First-principles data

We ran the study of a defect (r²SCAN+rVV10, against HSE06's band edges) on Al on Ge's site in MgGeSb2 (I-42d) and found that its defect formation energy at mid-gap under the most favorable growth conditions is -0.10 eV.